Calculated properties

Compound & System & Theory & Remark & Change in the ideal tensile strength from the weaker perfect grain's (that being pulled the same way in its smallest cell) [%] \\
\hline
Σ3 (22-1)/(001)[1-10] asymmetric tilt grain boundary in fcc Cu & pulled along its normal at 0 K with the lateral lattice held, 42-site bicrystal 2.5 Å across at its narrowest with boundaries 13 Å apart & RPBE & not checked against measurements; too small to tell from the scatter between runs & -8.9 \\